compound, symmetry, system, theory, result, measured
AuFe3Zr2, P63/mmc, -, r²SCAN, density 9.49 g/cm³; energy above competing phases 98 meV/atom; cohesive energy 5.02 eV/atom; states at Fermi level 0.82 per eV per atom, -
potassium manganate, Cmcm, -, r²SCAN+U, density 2.65 g/cm³; energy above competing phases 23 meV/atom, K2MnO4 (Pnma): density 2.8 g/cm³ (296 K)
CoI12NaY6, R-3, -, r²SCAN+U+rVV10, largest atomic moment 1.37 μB; magnetisation 0.00 T, -
CsPS3, Immm, -, r²SCAN, net moment 0.0 μB/atom, -
CrF3Na perovskite, -, -, r²SCAN+U, density 3.45 g/cm³; energy above competing phases 60 meV/atom, -
BaCaO6Tc2, Cmcm, -, r²SCAN, net moment 0.0 μB/atom, -
PbF4, I41/amd, -, r²SCAN, density 7.11 g/cm³; energy above competing phases -210 meV/atom; cohesive energy 3.33 eV/atom, "PbF4 (I4/mmm): density 6.7 g/cm³ (293 K), cohesive energy 3.02 eV per atom (heats of formation)"
AgCl3Na2, I4/mmm, -, TASK, calculated excess of the least direct gap over the band gap in TASK 1.40 eV, -
iron oxyhydroxide, P1, transition: Curie, "r²SCAN disordered spins, mean field", mean-field Curie temperature from disordered spins 460 K, -
MnNi6V, Fm-3m, -, r²SCAN+rVV10, volume 11 Å³/atom, -
Th3ZrSb5, P63/mcm, -, r²SCAN+rVV10, net moment 0.0 μB/atom, -
Ac3Fe4LaO12, Pm, -, r²SCAN+U, density 8.15 g/cm³, -